crystal; theory; remark; log10 k_f(200 °C) in s⁻¹; log10 k_f(300 °C) in s⁻¹; log10 k_f(400 °C) in s⁻¹; log10 of the site-normalized backward rate constant in s⁻¹ at unit coverages, 300 °C
the reaction Hf(NH2)CpCl2* → HfCpCl2* + NH2* on Hf/N-terminated HfN(100); harmonic transition-state theory on r2SCAN+rVV10//rev-vdW-DF2; the same calculation in rev-vdW-DF2 missed its lab check on barriers; 3.6; 5.3; 6.4; 10.2